Simulation summary

gas-phase ion-pair formation e⁻ + SiMe2Cl → SiMe2⁺ + Cl⁻ + e⁻; ωB97M-V//ωB97X-D3(BJ) (remark: not checked against measurements); thermodynamic threshold (T = 0 K): 7.85 eV
(NH2 + H)/Si(100)-(2×1) (one pair on each dimer, every NH2 on the same side of the row), etch step (*Si)2(*SiH)Si(NH2) + HF(g) + H2O(g) → (*Si)2SiF(NH2) + *SiH2 + H2O(g) (HF breaking the Si-Si dimer bond, with H2O as the proton's relay), supercell cross-section 1.18 nm²; r2SCAN+rVV10; final-state length of the newly formed Si–F bond: 1.63 Å; final-state length of the newly formed Si–H bond: 1.48 Å
amorphous SiO2 film surface with an areal OH density of 4.1/nm², MoO2Cl2 adsorbed on a full inhibitor layer of pivalic acid (bound by tBuCOOH + OH* → C5H9O2* + H2O; 2.8 per nm²), in-plane cell area 1.45 nm², pressure of the gas 10 Pa; transition-state theory on r2SCAN+rVV10 (remark: not checked against measurements; one patch of a glass that a learned potential made; the slab has a lower form; with estimated vibrations); log10 θeq of the intact molecule at 400 °C, neglecting reactions: -8.8
monoclinic HfO2 (P21/c), P on O's site, on the O site with 3 Hf neighbours at a mean 2.08 Å, net spin 1 μB at charge +2 and 0 μB at charge +1, in a metastable form at charge +1; HSE06 (remark: it has rearranged away from the named sites; one charge is never the lowest (negative U); the host also self-traps holes; such barriers missed their lab check, and real ones can be far lower); classical hole capture barrier at charge +1 from the configuration coordinate diagram: 0.81 eV; non-radiative hole-capture barrier by Marcus theory, starting from charge state +1: 0.71 eV
bare AlN (10-10) substrate, surface N atom (bonded to 3 Al; level with the surface's top heavy atom; one of 6 alike); r2SCAN on r2SCAN+rVV10 geometries; Bader effective charge of nitrogen in the ground state: -2.32 e; Bader charge of N with the core hole (hole charge included): -1.70 e
gaseous GeF(dmamp)⁺, doublet, cation of: (1-dimethylamino-2-methyl-2-propoxo)fluorogermanium; ωB97X-D3(BJ); zero-point vibrational energy: 5.597 eV
low-density a-InGaZnO4 (ρ = 5.53 g/cm³), O atom (bonded to 1 In, 1 Ga and 1 Zn at 1.84 to 2.15 Å), quenched structure 4, no defects; LAK on r2SCAN geometries (remark: such values missed their lab check; a learned potential made the glass); electric quadrupole coupling constant C_Q of the O-17 nucleus: 5.40 MHz
clean Mo(110), bis(ethylbenzene)molybdenum adsorbed on a full inhibitor layer of acetylacetone (enol) (bound by Hacac → C5H7O2* + ½ H2; 3.3 per nm²), simulation cell cross-section 1.54 nm²; transition-state theory on r2SCAN+rVV10 (remark: not checked against measurements; with estimated vibrations); Arrhenius activation energy for molecular desorption (250 °C): 0.63 eV; log10(ν_des / s⁻¹) for desorption of the intact molecule at 250 °C: 18.4; log10 of the molecular desorption rate constant in s⁻¹ at 150 °C: 10.9; log10 of the molecular desorption rate constant in s⁻¹ at 250 °C: 12.4
cyclo[C(C)CCHCHCH]* → CCHCHCHCC* on Ir(211); RPBE//rev-vdW-DF2 (remark: not checked against measurements); reaction energy relative to isolated adsorbed species, without coadsorbate interactions: 0.21 eV
amorphous MoO3 with 4.1 OH per nm² (a model of molybdenum's native oxide), tetrakis(dimethylamido)molybdenum adsorbed, 1.46 nm² cell, gas at 10 Pa; transition-state theory on r2SCAN+rVV10 (remark: not checked against measurements; one patch of a glass that a learned potential made); log10 θeq of the intact molecule at 250 °C, neglecting reactions: 0.0
gaseous AlMe(NEtMe), name: (ethylmethylamido)(methyl)aluminium; ωB97X-D3(BJ); net atomic charge of aluminum in the Hirshfeld scheme: 0.36 e; Hirshfeld (stockholder) charge of the coordinated methyl group: -0.17 e; sum of Hirshfeld atomic charges over the ethylmethylamido ligand: -0.18 e; Al Hirshfeld spin population: 0.80; Hirshfeld-partitioned spin population of the methyl fragment: 0.12; Hirshfeld spin population on the NEtMe ligand: 0.08
gas-phase dissociative ionization e⁻ + 1,3-C4H6 → CH2CHCHCH⁺ (rearranged) + H + 2 e⁻, parent molecule: 1,3-butadiene; r2SCAN-D4//ωB97X-D3(BJ); thermodynamic threshold (T = 0 K): 11.60 eV
the gas-phase dissociative ionization e⁻ + BBr2(SH) → BBr(SH) + Br⁺ + 2 e⁻; r2SCAN-D4//ωB97X-D3(BJ) (remark: not checked against measurements); thermodynamic threshold (T = 0 K): 15.92 eV
free-standing Hf0.5Zr0.5O2 slab (parent phase: tetragonal P42/nmc, orientation: (001), cation layers: 6), 2 HF adsorbed on each side of the slab per 26 Å² cell, Hf and Zr on alternating planes, indexed to a 3.6 × 3.6 × 5.2 Å bulk cell; one-shot HSE06 on r2SCAN+rVV10 orbitals and geometries (remark: not checked against measurements; it may have no barrier to the lower form; sensitive to the arrangement of H; only metastable; the k-mesh can miss a band edge); EA (bulk band edge, mean of both faces): 2.71 eV
rutile TiO2 with 1 Mg for Ti and 2 Ta for Ti in 8 formula units, lowest arrangement found, stress-free, space group Imm2, the ideal rutile cell's axes a ≤ b, single domain at 0 K and fixed strain; PBEsol (remark: the same calculation in r2SCAN+rVV10 missed its lab check; functionals disagree on how polar it is; the cell is polar, so this may be a frozen ferroelectric's response; undoped rutile TiO2 comes out much too soft); c-axis large-signal dielectric constant κ for a ±1 MV/cm field swing: 175; c-axis induced polarization at E = 1 MV/cm: 15.43 μC/cm2; c-axis energy storage density (ESD) at 1 MV/cm: 6.83 J/cm³
H interstitial in amorphous In-Ga-O (In:Ga = 1:1), -1 charge state, H–Ga and H–In bond lengths 1.76 and 1.86 Å, shortest H···O distance 2.38 Å; r²SCAN (remark: a learned potential made the glass; this method's wavenumbers just missed their lab check); highest harmonic vibrational frequency of H: 1648 cm-1; Bader charge of H: -0.45 e